Calculated properties

## amorphous Ga-Zn oxide (Ga:Zn = 1:2), O atom (bonded to 1 Ga and 2 Zn at 1.81 to 1.96 Å), defect-free, quenched sample 3
LAK on r²SCAN geometries results
remark: such values missed their lab check; a learned potential made the glass
¹⁷O quadrupolar coupling constant C_Q: 4.00 MHz

## N in-diffusion at Al-terminated Al3Ti(110), θ_N = 5.7 nm⁻² (4 atoms/cell), least-bound atom, IS: lowest subsurface minimum at depth ≤ 2.15 Å, FS: lowest minimum at depth 2.15–5 Å, rest of the adlayer still adsorbed
RPBE + harmonic transition-state theory on rescaled rev-vdW-DF2 geometries and vibrations results
remark: not checked against measurements; a lower route may have been missed
log₁₀[k(200 °C)/s⁻¹]: 1.4
log₁₀[k(300 °C)/s⁻¹]: 3.4
log₁₀[k(400 °C)/s⁻¹]: 4.8

## surface step Si2H6* → SiH3SiH2* + H* on the Ni termination of δ-Ni2Si(100) (cell axes b < a < c) covered beforehand with 2.9 CH2CHCH2 per nm², supercell area of 1.05 nm²
RPBE//rev-vdW-DF2 results
remark: the layer rearranges into a higher form than its reference, and a lower one may exist; an adsorbate has partly split
activation barrier for the back reaction starting from separately adsorbed products: 0.18 eV

## aqueous-phase oxidation of Si(SiH3)(OH)2-SiH3 (a model cluster for silicon) by HO2⁻ at the Si-Si bond, 1 explicit waters beyond the reactants, c(etchant) = 1 mol/L, multistep oxidation
r²SCAN-D4/SMD//B3LYP-D4 results
remark: this method missed its lab check; with so few waters the separated reactants lie too high, so the etchant seems too reactive
Gibbs free energy of the reactant complex relative to the separated reactants at 25 °C: -19.3 kJ mol⁻¹
Gibbs free energy of the intermediate (adduct) relative to the separated reactants at 25 °C: -16.5 kJ mol⁻¹
G_rel of TS2 (Si–O formation + Si–Si scission + O–O scission + H transfer, 25 °C, zero at isolated reactants): -32.5 kJ mol⁻¹
G_rel of the product complex (25 °C, reference: infinitely separated reactants): -554.1 kJ mol⁻¹

## α-cristobalite SiO2(101) with 4.9 single silanols per nm², reaction O-Zr(NEtMe)3* + NH2 → O-Zr(NEtMe)2(NMeCHMe)* + NH3 (hydrogen abstraction by a radical; following O-H* + Zr(NEtMe)4 → O-Zr(NEtMe)3* + HNEtMe; the grafted Zr is bonded to one O and one OH of the surface), 1.63 nm² cell
HSE06-D3(BJ)//r²SCAN+rVV10 results
theoretical pre-reaction bandgap of the thin slab with surface states included: 4.36 eV
slab HOMO energy vs. vacuum before reaction: -5.38 eV
vacuum-referenced LUMO level of the slab prior to the reaction: -1.03 eV
theoretical E_LUMO − E_HOMO of the thin slab after the step (surface states counted, any volatile product removed): 2.41 eV
ε_HOMO of the product slab relative to the vacuum level after removal of any volatile product: -3.62 eV
E_LUMO of the reacted slab vs. vacuum (any gas-phase product removed): -1.22 eV

## wurtzite beryllium monoxide (#186), F_{O} defect, total magnetization (μB): 1 for q = 0, 0 for q = -1
HSE06 results
remark: one charge is never the lowest (negative U); such values missed their lab check
0 K emission peak width (FWHM) for capture of a VBM hole by the -1 charge state: 0.93 eV

## the aqueous cleavage of the Ti-O bond of TiF3-OTi(OH)3 (a cluster model of TiO2) by HF2⁻, 3 further explicit waters, etchant at 1 mol/L, an alternative to the lowest path found, a path on which the metal first binds the new group
r²SCAN-D4/SMD//B3LYP-D4 results
remark: this method missed its lab check; the metal has fewer neighbors than in many solids, so may react far more easily than its film; the metal may hold too few waters; ωB97M-V's barriers on metals are below measured ones; forms with a further bridge, which can be much lower, were left out
overall free-energy barrier ΔG‡ (25 °C, largest climb from the reactants or any earlier minimum): 75.2 kJ mol⁻¹

## amorphous Si2N2O with 1.7 NH2, 3.4 OH and 3.4 NH per nm², C atom (bonded to 3 F and C; one of 2 alike) of intact adsorbed hexafluoroacetylacetone (enol), coverage 0.85 per nm²
HSE06 ΔSCF on r²SCAN+rVV10 geometries results
remark: not checked against measurements; one small patch, and a learned potential made the glass; the surface is metastable, as it has a lower form; at best metastable, as a reacted form is lower
ΔBE(C 1s) relative to the C bonded to 3 F and C in gaseous hfacH, average of 2 such atoms: -1.56 eV

## Si0.5Ge0.5(100)(2×1) with one Cl per dimer atom, etch step H(g) → H (on its neighbour Si), with the surface's Si-Si parted (the first reaction of H• near the Si-Si back bond of (*GeCl)(*Si)2SiCl), near the site: one Si atom starts bonded to Si at 2.36, Si at 2.36, Si at 2.39, Ge at 2.41 Å, 1.22 nm² cell
RPBE//r²SCAN+rVV10 results
remark: not checked against measurements; one random arrangement of the alloy
adsorption energy of the reactant in the initial state, negative when bound: 0.08 eV
energy change from the separated reactants to the product: -0.81 eV

## a 6-atom Al cluster on θ-TaN(0001), with a full layer of NH in the places of the next N, unreacted with the surface
r²SCAN+rVV10 results
remark: this method missed its lab check; rests on an intact structure that is metastable against reacting with the surface; the program warned about an electronic state; the slab's magnetism may be an artefact; the flat form may be barely stable, or a saddle; an idealized termination
E(heaped or upright) − E(flat-lying): -3.66 eV

## α-Al2O3 (R-3c), Zn on Al's site next to Zn on Al's site, charge 0, spin 1, about Ci symmetry, nucleus: O with 4 Al at 1.87 to 2.01 Å, 2.59 Å from the atom with the most spin, mean of 2 alike
DD-PBE0 on HSE06 geometries results
remark: HSE06, which gave the structure, may spread the hole too far
¹⁷O isotropic hyperfine coupling constant: -5.50 MHz
anisotropic part b of the ¹⁷O hyperfine interaction (A∥ = a_iso + 2b): -6.06 MHz
oxygen-17 quadrupole coupling constant (QCC): 1.28 MHz
net spin within the atom's Voronoi cell: 0.066 electrons

## near-interfacial V_O in an amorphous Al2O3/InGaZnO4 bilayer, both layers amorphous, 1.2 Å from interface 1 on the amorphous Al2O3 side
HISS results
remark: one site in one model; one charge is only metastable; the defect moves or rebonds away from this site; includes a wider rearrangement of the stack; a lower structure may be missing; the same calculation in HSE06 missed its lab check
E_t − E_v (+2/+1), a-InGaZnO4: 5.31 eV
E_t − E_v (+2/0), a-InGaZnO4: 4.13 eV

## GaN(0001)-(2×2)-Ga_ad, clean surface, reaction SiH2Cl2(g) → SiH2Cl* + Cl* (dissociative adsorption; SiH2Cl goes to the Ga adatom and Cl to the Ga rest atom) at an adatom and the nearest rest atom (bare Ga and bare Ga), 1.05 nm² supercell
r²SCAN+rVV10 results
TS distance between the Si and Ga atoms that become bonded: 3.52 Å
TS distance between the Cl and Ga atoms that become bonded: 2.43 Å
TS bond length of the Si–Cl bond that is cleaved: 2.19 Å
lower bound on ν‡ (imaginary mode, absolute value): 100 cm^-1

## hydroxyl-covered monoclinic ZrO2(001) with 7.5 bridged OH groups per nm², band of the bend of OH bonded to two Zr (the 3rd highest in wavenumber of 3 such; 2 modes per cell) at the reacting site before the step O-H* + HfCl4 → O-HfCl3* + HCl, 1.1 nm² surface cell
r²SCAN+rVV10 results
remark: not checked against measurements; less sure, as it couples to atoms that were held
out-of-plane IR intensity per cell: 53 km/mol

## gaseous As(OMe)3, name: trimethoxyarsine
G0W0@ωB97X-D3(BJ)//ωB97X-D3(BJ) results
remark: not checked against measurements
binding energy of occupied level 13 counted down from the HOMO, degenerate levels counted once: 22.2 eV
binding energy of occupied level 14 counted down from the HOMO, degenerate levels counted once: 23.0 eV
binding energy of occupied level 15 counted down from the HOMO, degenerate levels counted once: 30.6 eV
binding energy of occupied level 16 counted down from the HOMO, degenerate levels counted once: 31.7 eV

## non-crystalline In–Ga–Zn oxide with [In]:[Ga]:[Zn] = 3:2:1, O atom (bonded to 2 Ga and 2 Zn at 1.83 to 2.14 Å), quenched structure 8, no defects
LAK on r²SCAN geometries results
remark: such values missed their lab check; a learned potential made the glass
¹⁷O quadrupolar coupling constant C_Q: 3.47 MHz